Q: What does DFT-LDA give for the (11$\bar{2}$0) face of rhombohedral NaYAsBr (No. 160) (12.4 Å thick layer)?
A: The surface energy σ is 0.79 J m⁻².

Task: estimate the PET-OMat-S (machine-learned potential) result for the neutral tellurium vacancy (site 3 of 7) in trigonal GeBiSb$_{3}$Te$_{7}$ (No. 156) (36-atom simulation cell, with respect to the elemental phases) (remark: doubtful: it includes the strain energy of another functional's geometry).
Answer: defect formation enthalpy ΔH$_{f}$ 1.15 eV